Computed values

Compound & Space group & Case & Method & Result & measured \\
\hline
KSr3SiCl3 & Pm-3m & - & HSEsol & calculated smallest direct gap 0.49 eV; theoretical density 3.06 g/cm³; ΔE vs. competing phases 11 meV per atom & - \\
CaWO4 & I41/a & - & DFT-HSE06 & magnetic moment per atom 0.00 μB per atom & - \\
CsLi$_2$Sb & Pmmn, #59 & - & DFT-PBE & theoretical density 3.45 g/cm³; ΔE vs. competing phases -27 meV per atom; cohesion energy 2.24 eV/atom & - \\
Co$_2$NiB & I-4, #82 & - & DFT-r2SCAN & formation energy per atom -0.12 eV/atom & - \\
LiLaO$_2$ & P2$_1$/c, #14 & - & DFT-PBE & theoretical density 5.55 g/cm³ & - \\
Li$_2$RhPb & F-43m, #216 & - & DFT-r2SCAN & formation energy per atom -0.34 eV/atom & - \\
Sr$_4$PbO$_5$ & P2$_1$/m, #11 & - & r2SCAN+rVV10 & formation energy per atom -2.66 eV/atom & - \\
Ni$_2$PtO$_4$ & Cmmm, #65 & element: Ni & PBEsol+U+V (U and V by linear response) & fundamental gap from Hubbard-corrected PBEsol (PBEsol+U+V) 3.27 eV & - \\
Li3Zn2ScS5 & P3m1 & - & DFT-r2SCAN & cell volume per atom 17.7 Å^3/atom & - \\
Y$_2$Tl & P6$_3$/mmc, #194 & - & DFT-r2SCAN & maximum magnetic moment on an individual atom 0.39 μB; saturation magnetic polarisation J$_s$ 0.13 T; absolute spin polarisation at the Fermi level 80 %; energy change from FM to the most stable non-FM ordering 18 meV per magnetic atom & - \\
YNiCu$_4$ & P-6m2, #187 & - & DFT-r2SCAN & cell volume per atom 14.2 Å^3/atom & - \\
SrCuIO$_6$ & R3, #146 & - & DFT-r2SCAN & formation energy per atom -1.11 eV/atom & - \\
Hg$_2$OF$_2$ & C2/m, #12 & - & DFT-HSE06 & calculated E$_g$ 1.84 eV & - \\
MgTi2B2N2 & R-3m & - & DFT-PBE & theoretical density 4.28 g/cm³; cohesion energy 6.15 eV/atom; DOS(E$_F$) 0.23 per eV per atom & - \\
Mn$_3$SbTe$_2$ & P6$_3$/mmc, #194 & - & DFT-r2SCAN & theoretical density 6.31 g/cm³; cohesion energy 3.19 eV/atom; DOS(E$_F$) 0.27 per eV per atom & - \\
rutile manganous fluoride & - & - & r2SCAN+U+rVV10 & formation energy per atom -2.94 eV/atom & formation enthalpy = -189 kcal/mol (single crystal, 298 K) \\
Lu(OH)Se·H$_2$O & Pmm2, #25 & - & r2SCAN+rVV10 & cell volume per atom 11.2 Å^3/atom & - \\
cesium tetrafluoromanganate(II) (Cs$_2$MnF$_4$) & I4/mmm, #139 & - & r2SCANh & formation energy per atom -3.04 eV/atom & - \\
LiMg2AlS4 & Pmn21 & - & DFT-PBE & formation energy per atom -1.37 eV/atom & - \\
Ba$_2$HfSnO$_6$ & P-3m1, #164 & - & DFT-HSE06 & formation energy per atom -2.82 eV/atom & - \\
PTh8U & I4/mmm & - & DFT-r2SCAN & magnetic moment per atom 0.32 μB per atom & - \\
Hg$_2$Nb$_2$O$_7$ & Fd-3m, #227 & - & DFT-r2SCAN & theoretical density 8.06 g/cm³; ΔE vs. competing phases -11 meV per atom; cohesion energy 5.06 eV/atom & - \\
VGa & P4/mmm, #123 & nonmagnetic calculation & DFT-r2SCAN & bulk modulus K 164 GPa & - \\
CsCu$_2$VS$_4$ & Pma2, #28 & - & r2SCAN+rVV10 & magnetic moment per atom 0.00 μB per atom & - \\
MgMn$_4$ZnAs$_4$ & I-42m, #121 & transition: Curie & r2SCAN linear response & linear-response Curie–Weiss temperature Θ$_{CW}$ -2401 K & - \\
Nb$_3$Ni & Pm-3n, #223 & - & DFT-r2SCAN & cell volume per atom 16.3 Å^3/atom & - \\
Ca$_2$MnGe$_2$ & Cmcm, #63 & - & DFT-PBE & maximum magnetic moment on an individual atom 3.34 μB; saturation magnetic polarisation J$_s$ 0.00 T; absolute spin polarisation at the Fermi level 0.0 %; energy change from FM to the most stable non-FM ordering -246 meV per magnetic atom & - \\
VZn & Pm-3m, #221 & - & DFT-PBE & maximum magnetic moment on an individual atom 1.19 μB; saturation magnetic polarisation J$_s$ 0.00 T; absolute spin polarisation at the Fermi level 0.0 %; energy change from FM to the most stable non-FM ordering -16 meV per magnetic atom & - \\
HfMo & P4/nmm, #129 & - & DFT-PBE & modulus of rigidity (G) 62 GPa; Young modulus 164 GPa & - \\
BaFe2O4 & P6322 & - & DFT-r2SCAN & calculated smallest direct gap 2.81 eV & - \\
SrY$_2$Al$_2$O$_7$ & I4/mmm, #139 & - & DFT-r2SCAN & bulk modulus K 190 GPa & - \\
Ba$_2$CdO$_2$S & P6$_3$mc, #186 & - & DFT-r2SCAN & O p character of the valence band edge 82 % & - \\